AB-type thermal ALD cycle for Ru on Ru(0001) (A = Ru(cod)(CO)3, B = H2), doses: 10 Pa for 2 s then 100 Pa for 10 s, with 5 s purges, cod: 1,5-cyclooctadiene by a mean-field microkinetic model on RPBE//rev-vdW-DF2 (worse than guessing on published processes) (remark: this model missed its lab check; the model has no sink for the precursor's carbon, so any that stays limits growth; no growth of Ru; that may be false, as this functional puts deposition too far uphill) => net Ru loading per cycle at T = 100 °C 0.00 atoms/nm²